1. Ni in I4/mmm, no. 139: r2SCAN NN Ni–Ni separation 2.41 Å
2. ordered Rb0.5Na0.5AsO3 in C2/c, no. 15: r2SCAN electron effective mass at 6° from the c axis 0.48 m₀, b-axis electron effective mass 0.60 m₀, electron eff. mass (6° off the (100) normal) 0.63 m₀
3. CsBe2F5 in P4_132, no. 213: r2SCAN ∂Eg/∂p 179 meV/GPa, calculated V(dE_g/dV) -4.55 eV, calculated derivative of the smallest direct gap with respect to ln V -4.62 eV, bulk modulus 25.4 GPa
4. CaCu4Sb2 in R-3m, no. 166: r2SCAN real dielectric function ε1(633 nm) 11, imaginary part of the dielectric constant at a wavelength of 633 nm 19
5. LaMgInSn in Pmmm, no. 47: r2SCAN product of resistivity and electron mean free path along the least favourable axis 16.9 ×10⁻¹⁶ Ω m²
6. K2AgAsBr6 in R-3, no. 148: r2SCAN+rVV10 formation energy per atom -1.07 eV/atom
7. Zr2TiPt9 in P4/mmm, no. 123: r2SCAN optical absorption per unit volume of a small spherical particle in water between 400 and 700 nm 6.6 μm²/μm³, optical absorption per unit volume of a small spherical particle in water between 700 and 1350 nm 1.9 μm²/μm³
8. NaInSnSe4 in I-4, no. 82: r2SCAN+rVV10 shifted to the HSE06 gap refractive index in the long-wavelength limit 2.37, optical permittivity ε_opt 5.63, index of refraction at 589 nm 2.58, static electronic birefringence 0.171, birefringence (λ = 589 nm) 0.178, direct-transition absorption onset at α = 1 × 10⁴ cm⁻¹ 2.56 eV
9. Tl2TiBr5Cl in I4mm, no. 107: HSE06 calculated smallest valence-to-conduction band separation at the same k-point 2.49 eV, calculated band gap with SOC 2.37 eV, calculated direct gap Eg,dir with spin-orbit coupling included 2.37 eV
10. Bi3OTe3 in P6_3/m, no. 176: r2SCAN+rVV10 DOS at EF with SOC 0.25 per eV per atom
11. 2H-LaBr2 in P6_3/mmc, no. 194: HSE06 magnitude of the largest La magnetic moment within atomic spheres 0.32 μB
12. V2MoCr2 in R-3m: r2SCAN mean Bader atomic volume of vanadium 11.0 Å^3, mean Bader atomic volume of molybdenum 17.2 Å^3, mean Bader atomic volume of chromium 12.7 Å^3